DFT (PBEsol) run on TaVO5 (P2/m) finished: cell parameter a = 3.821 Å, unit-cell parameter b = 3.676 Å, cell parameter along the c axis = 12.56 Å, ρ = 5.905 g/cm³, mean nearest-neighbour (NN) spacing = 1.832 Å, interaxial angle β in the conventional cell = 96.04 degrees